Compound; System; Method; Remark; Transition level above valence band of Si0.75Ge0.25 (0/-1) [eV]; Transition level above valence band of Si0.75Ge0.25 (0/-2) [eV]
B on Si's site with added H near the interface of pseudomorphic Si0.75Ge0.25 on Si(001); Si₀.₇₅Ge₀.₂₅ side of interface 1, d = 7.6 Å; r²SCAN; "one site in one model; one charge is only metastable; the passivant doesn't stay bonded at the defect; the same calculation in HSE06 missed its lab check"; 1.42; 0.82